DFT results

Within HSE06, Cs2PuCl6 in P-3m1 is found to have a calculated energy gap of 3.04 eV.